First-principles data

Compound & Symmetry & System & Functional & Surface energy [J/m²] \\
\hline
Sr2HfSnO6 & I4/m & (100) surface, 11.5 Å film & SevenNet-0+D3(BJ) (machine-learned potential) & 1.41 \\